r2SCAN+U+rVV10 gives Ti3TeI4Br3 (space group P3m1) a field gradient Vzz (Ti) of 8.02 ×10²¹ V/m², a field gradient's asymmetry (Ti) of 0.08, a quadrupole coupling size (Ti) of 47.9 MHz, a highest NQR line (Ti) of 10.3 MHz, a field gradient Vzz (Te) of 4.48 ×10²¹ V/m² and a field gradient's asymmetry (Te) of 0.05.
r2SCAN meta-GGA predicts that Cu3Au8Al2 (space group C2/m) has a field gradient Vzz (Al) of -1.22 ×10²¹ V/m², a field gradient's asymmetry (Al) of 0.09, a quadrupole coupling size (Al) of 4.33 MHz and a highest NQR line (Al) of 1.30 MHz.
r2SCAN+rVV10 gives RbBaPS4 (space group Pnma) a field gradient Vzz (Rb) of -3.35 ×10²¹ V/m², a field gradient's asymmetry (Rb) of 0.67, a quadrupole coupling size (Rb) of 10.8 MHz, a highest NQR line (Rb) of 5.79 MHz, a field gradient Vzz (Ba) of -6.23 ×10²¹ V/m² and a field gradient's asymmetry (Ba) of 0.44.
r2SCAN+rVV10 predicts that Au2InGaTe4 (space group I-4) has a field gradient Vzz (In) of -1.21 ×10²¹ V/m², a field gradient's asymmetry (In) of 0.00, a quadrupole coupling size (In) of 22.5 MHz, a highest NQR line (In) of 3.76 MHz, a field gradient Vzz (Ga) of 0.03 ×10²¹ V/m² and a field gradient Vzz (Te) of -17.6 ×10²¹ V/m².
r2SCAN meta-GGA gives NiCu₃ (space group P2/m, No. 10) a field gradient Vzz (Ni) of 0.48 ×10²¹ V/m², a field gradient's asymmetry (Ni) of 0.78, a quadrupole coupling size (Ni) of 1.89 MHz and a highest NQR line (Ni) of 1.03 MHz.
r2SCAN meta-GGA gives Ta₂Rh₅Ge (space group Pbam, No. 55) a field gradient Vzz (Ta) of -7.05 ×10²¹ V/m², a field gradient's asymmetry (Ta) of 0.27, a quadrupole coupling size (Ta) of 541 MHz, a highest NQR line (Ta) of 115 MHz, a field gradient Vzz (Ge) of 6.80 ×10²¹ V/m² and a field gradient's asymmetry (Ge) of 0.53.
r2SCAN+rVV10 gives C₄H₂CuN₂O₂ (space group C2/c, No. 15) a field gradient Vzz (Cu) of -7.94 ×10²¹ V/m², a field gradient's asymmetry (Cu) of 0.12, a quadrupole coupling size (Cu) of 42.3 MHz and a highest NQR line (Cu) of 21.2 MHz.
r2SCAN meta-GGA predicts that Hf2FeCo (space group P4/mmm) has a field gradient Vzz (Co) of -0.74 ×10²¹ V/m², a field gradient's asymmetry (Co) of 0.00, a quadrupole coupling size (Co) of 7.55 MHz and a highest NQR line (Co) of 1.62 MHz.
r2SCAN meta-GGA gives BaLaPt₈B₂ (space group P6/mmm, No. 191) a field gradient Vzz (Ba) of 21.7 ×10²¹ V/m², a field gradient's asymmetry (Ba) of 0.00, a quadrupole coupling size (Ba) of 124 MHz, a highest NQR line (Ba) of 61.9 MHz, a field gradient Vzz (La) of 18.6 ×10²¹ V/m² and a field gradient's asymmetry (La) of 0.00.
r2SCAN+rVV10 gives MnVSe₄ (space group P2/m, No. 10) a field gradient Vzz (Mn) of 1.93 ×10²¹ V/m², a field gradient's asymmetry (Mn) of 0.10, a quadrupole coupling size (Mn) of 15.4 MHz, a highest NQR line (Mn) of 4.61 MHz, a field gradient Vzz (V) of 3.97 ×10²¹ V/m² and a field gradient's asymmetry (V) of 0.68.
r2SCAN meta-GGA predicts that PbPaVO₅ (space group C2/c, No. 15) has a field gradient Vzz (Pb) of 29.3 ×10²¹ V/m², a field gradient's asymmetry (Pb) of 0.44, a field gradient Vzz (V) of 2.47 ×10²¹ V/m², a field gradient's asymmetry (V) of 0.78, a quadrupole coupling size (V) of 3.11 MHz and a highest NQR line (V) of 0.623 MHz.
r2SCAN meta-GGA predicts that YZn₃As₃ (space group P6₃/mmc, No. 194) has a field gradient Vzz (Y) of 1.88 ×10²¹ V/m² and a field gradient's asymmetry (Y) of 0.00.
r2SCAN meta-GGA gives CoPtB (space group Fdd2, No. 43) a field gradient Vzz (Co) of 4.35 ×10²¹ V/m², a field gradient's asymmetry (Co) of 0.52, a quadrupole coupling size (Co) of 44.1 MHz, a highest NQR line (Co) of 9.20 MHz, a field gradient Vzz (B) of -0.22 ×10²¹ V/m² and a field gradient's asymmetry (B) of 0.70.
r2SCAN+rVV10 gives PaOSeI (space group R3m, No. 160) a field gradient Vzz (Se) of 8.53 ×10²¹ V/m², a field gradient's asymmetry (Se) of 0.00, a field gradient Vzz (I) of 15.7 ×10²¹ V/m², a field gradient's asymmetry (I) of 0.00, a quadrupole coupling size (I) of 261 MHz and a highest NQR line (I) of 78.3 MHz.
r2SCAN meta-GGA predicts that Co3PdN (space group Pm-3m) has a field gradient Vzz (Co) of -1.48 ×10²¹ V/m², a field gradient's asymmetry (Co) of 0.00, a quadrupole coupling size (Co) of 15.0 MHz, a highest NQR line (Co) of 3.22 MHz, a field gradient Vzz (Pd) of 0.00 ×10²¹ V/m² and a field gradient Vzz (N) of 0.00 ×10²¹ V/m².
r2SCAN meta-GGA predicts that La4AuIn (space group P21/m) has a field gradient Vzz (In) of -2.24 ×10²¹ V/m², a field gradient's asymmetry (In) of 0.18, a quadrupole coupling size (In) of 41.8 MHz and a highest NQR line (In) of 6.95 MHz.
r2SCAN meta-GGA predicts that LaRhH₄ (space group Immm, No. 71) has a field gradient Vzz (H) of 0.92 ×10²¹ V/m², a field gradient's asymmetry (H) of 0.10, a quadrupole coupling size (H) of 0.064 MHz and a highest NQR line (H) of 0.049 MHz.
r2SCAN+U gives SrCuRuO₅ (space group C2/c, No. 15) a field gradient Vzz (Sr) of 9.20 ×10²¹ V/m², a field gradient's asymmetry (Sr) of 0.12, a quadrupole coupling size (Sr) of 67.8 MHz, a highest NQR line (Sr) of 11.3 MHz, a field gradient Vzz (Cu) of -13.2 ×10²¹ V/m² and a field gradient's asymmetry (Cu) of 0.03.
r2SCAN meta-GGA gives Zr₈VSn₂ (space group Immm, No. 71) a field gradient Vzz (V) of 5.30 ×10²¹ V/m², a field gradient's asymmetry (V) of 0.90, a quadrupole coupling size (V) of 6.66 MHz, a highest NQR line (V) of 1.30 MHz, a field gradient Vzz (Sn) of 4.77 ×10²¹ V/m² and a field gradient's asymmetry (Sn) of 0.59.
r2SCAN meta-GGA predicts that FeRh₃Ga₂ (space group P3̄m1, No. 164) has a field gradient Vzz (Fe) of -1.92 ×10²¹ V/m², a field gradient's asymmetry (Fe) of 0.00, a field gradient Vzz (Ga) of 0.53 ×10²¹ V/m², a field gradient's asymmetry (Ga) of 0.00, a quadrupole coupling size (Ga) of 2.19 MHz and a highest NQR line (Ga) of 1.10 MHz.
r2SCAN+rVV10 gives C₂₈H₂₄N₈O₁₀Zn (space group P1̄, No. 2) a field gradient Vzz (Zn) of -2.98 ×10²¹ V/m², a field gradient's asymmetry (Zn) of 0.41, a quadrupole coupling size (Zn) of 8.78 MHz and a highest NQR line (Zn) of 2.55 MHz.
r2SCAN meta-GGA gives La₆Ag₃N (space group P2₁/c, No. 14) a field gradient Vzz (N) of 0.22 ×10²¹ V/m², a field gradient's asymmetry (N) of 0.91, a quadrupole coupling size (N) of 0.111 MHz and a highest NQR line (N) of 0.108 MHz.
r2SCAN meta-GGA gives Cr₅FeRh₆ (space group Immm, No. 71) a field gradient Vzz (Fe) of -1.39 ×10²¹ V/m² and a field gradient's asymmetry (Fe) of 0.86.
r2SCAN meta-GGA predicts that SrNiCu₃ (space group Cmcm, No. 63) has a field gradient Vzz (Sr) of -7.00 ×10²¹ V/m², a field gradient's asymmetry (Sr) of 0.41, a quadrupole coupling size (Sr) of 51.6 MHz, a highest NQR line (Sr) of 8.49 MHz, a field gradient Vzz (Ni) of -0.87 ×10²¹ V/m² and a field gradient's asymmetry (Ni) of 0.34.